[r2SCAN] MnCuS2 (space group C2/m, monoclinic): bulk modulus B = 65 GPa
[r2SCAN] GaNi2Ge2 (space group P-3m1, trigonal): bulk modulus B = 124 GPa
[r2SCAN] AlAgLa2B9 (space group I4/mmm, tetragonal): bulk modulus B = 141 GPa
[r2SCAN] CrLaTeO6 (space group P-31c, trigonal): bulk modulus B = 147 GPa
[LDA] NiCo3Si8 (space group Pm-3m, cubic): bulk modulus B = 200 GPa
[r2SCAN] BaVO2(SeO3)F (space group Pbca): bulk modulus B = 44 GPa
[r2SCAN] La4Si2PO8Cl (space group P21/m, monoclinic): bulk modulus B = 77 GPa
[r2SCAN] Ba4Al6O14 (space group Cmc21, orthorhombic): bulk modulus B = 83 GPa
[r2SCAN] Y16CdSi11 (space group P-4): bulk modulus B = 71 GPa
[r2SCAN+rVV10] NbSeF9 (space group R3, rhombohedral): bulk modulus B = 15 GPa
[r2SCAN] Zn2Ni5B2As (space group P4/mbm, tetragonal): bulk modulus B = 178 GPa
[r2SCAN] In3Hf2Sc7Ba2C3O2 (space group P4mm, tetragonal): bulk modulus B = 60 GPa
[r2SCAN] LaSc19Hf4N24 (space group I4/mmm): bulk modulus B = 217 GPa
[r2SCAN] ZrBaP2 (space group P63/mmc, hexagonal): bulk modulus B = 75 GPa
[r2SCAN+rVV10] SiAsSe (space group C2, monoclinic): bulk modulus B = 28 GPa
[r2SCAN] Ga7Ir8Mg (space group Pm-3m, cubic): bulk modulus B = 238 GPa
[r2SCAN] WBiCaNaO6 (space group R3, rhombohedral): bulk modulus B = 97 GPa
[r2SCAN] GaCoBaGe2 (space group I4mm, tetragonal): bulk modulus B = 64 GPa
[r2SCAN] Cr3FeLi2O8 (space group C2/m, monoclinic): bulk modulus B = 137 GPa
[r2SCAN] dihafnium nitride (space group Pnnm, orthorhombic): bulk modulus B = 199 GPa
[r2SCAN] RuMg2Cl6 (space group C2/m, monoclinic): bulk modulus B = 17 GPa
[r2SCAN] Au5Ta6C4 (space group P63/mmc, hexagonal): bulk modulus B = 216 GPa
[r2SCAN] Pt7Rh9Ta4 (space group Pm, monoclinic): bulk modulus B = 274 GPa
[r2SCAN] Pt7Mn8Si (space group I4/mmm, tetragonal): bulk modulus B = 166 GPa